Task: estimate the MACE-MPA-0 (machine-learned potential) result for a neutral O-site vacancy (6-fold site) in Ba3 Li1 O9 Ru2 (P6_3/mmc, hexagonal) (supercell size: 30 atoms, reference: pure elements) (remark: not the ground state).
Answer: formation energy E_f 2.27 eV

Q: What does r²SCAN give for a (010) slab of Ag2S (silver sulfide) (Cmcm, orthorhombic) (13.9 Å thick film)?
A: The calculated energy gap is 1.68 eV.
When bulk Ag2S (P21/c) is measured, the band gap is 1.1 eV.

Q: What does r²SCAN give for a (001) slab of rocksalt calcium selenide (Fm-3m, cubic) (8.8 Å thick film)?
A: The calculated energy gap is 2.74 eV.
In the lab, bulk CaSe (NaCl type, Fm-3m) shows a band gap of 3.85 eV (single crystal, 2 K, indirect, X conduction band to Γ valence band).

Task: estimate the HSE06@PBE result for the (010) surface of MgZnO2 (Pmc21) (5.6 Å film).
Answer: electron affinity (EA) 3.09 eV

Task: estimate the DFT-LDA result for a neutral W-site vacancy (next to 6 Se) in Se3 Te1 W2 (P3m1, trigonal) (supercell size: 24 atoms, reference: pure elements) (remark: doubtful: it includes the strain energy of another functional's geometry).
Answer: formation energy E_f 4.80 eV

Q: What does GGA-PBEsol give for Mg4Ge2SnSiN8 (P1)?
A: The mean Sn–neighbor distance (4 nearest neighbors) is 2.052 Å.

Q: What does r2SCAN+D3(BJ)-ATM give for a two-dimensional crystal of Nb1 S8 Sb2 Ta1?
A: The WF is 5.59 eV.

Q: What does MS2 give for shandite-type Ni3Pb2Se2 (R-3m, rhombohedral) (remark: doubtful)?
A: The density of states within about 0.4 eV of the Fermi energy is 0.482 states/eV per atom.

Q: What does r²SCAN give for a (11-20) slab of Hg1 Se1 Te1 Zn1 (R3m, rhombohedral) (4.3 Å thick film)?
A: The ionization energy is 5.67 eV.

Q: What does r²SCAN give for SrCo2As2 (I4/mmm)?
A: The density of states within about 0.4 eV of the Fermi energy is 0.591 states/eV per atom, the spin polarization ratio near the Fermi energy is 18.90 % and the largest local spin magnetic moment μ_spin is 0.652 Bohr magnetons.

Q: What does r²SCAN give for a neutral Ga-site vacancy in a sheet of Ga1 In1 S1 Se1 (supercell size: 36 atoms, reference: pure elements)?
A: The formation energy E_f is 2.72 eV.

Task: estimate the PBEsol+D3(BJ)+SOC result for a two-dimensional crystal of Janus SnSSe (P3m1, trigonal) (1 layer thick) (remark: doubtful).
Answer: electron affinity (EA) 5.44 eV

Q: What does GGA-PBEsol give for a (010) slab of Ge1 O4 Si1 (Cmmm, orthorhombic) (15.3 Å thick film)?
A: The ionization energy is 7.71 eV.

Task: estimate the optB86b-vdW result for a neutral Zr-on-Ti antisite in Pb3ZrTi2O9 (Cmm2) (30-atom cell, from the pure elements) (remark: doubtful: it includes the strain energy of another functional's geometry).
Answer: formation energy E_f -0.74 eV

Q: What does HSE give for Ga1 In1 S2 (P3m1, trigonal)?
A: The calculated energy gap is 1.87 eV.

Q: What does HSE give for a (11-20) slab of Al5 As4 P1 (R3m, rhombohedral) (6.0 Å thick film)?
A: The calculated lowest direct bandgap is 0.983 eV.

Q: What does MACE-MPA-0 (machine-learned potential) give for Ni1 Si4 Ti1 (P4/mmm, tetragonal)?
A: The bulk modulus B_0 is 135 GPa.

Q: What does GGA-PBE give for WMoSi4 (C2/m)?
A: The density of states within about 0.2 eV of the Fermi energy is 0.087 states/eV per atom.

Task: estimate the DFT-LDA result for GeSb2Se4 (R3m).
Answer: bulk modulus B_0 49 GPa

Q: What does PET-MAD-S 1.6 (machine-learned potential) give for a (010) slab of Al1 As2 Ga1 (Cm, monoclinic) (10.1 Å thick film)?
A: The E_surf is 0.77 J m-2.

Q: What does PBE0@PBE give for HfGeO4 (Cmmm)?
A: The calculated lowest direct bandgap is 4.304 eV.

Task: estimate the r²SCAN result for a neutral interstitial H atom in rocksalt scandium monocarbide (Fm-3m, cubic) (54-site supercell).
Answer: largest displacement of a host atom 0.068 Å

Task: estimate the GGA-PBE result for Y2CoAgBi2 (R3m).
Answer: calculated energy gap 0.21 eV

Task: estimate the PBE+D3 result for the (100) surface of LaCuOSe (P4/nmm) (8.1 Å film).
Answer: E_surf 0.98 J m-2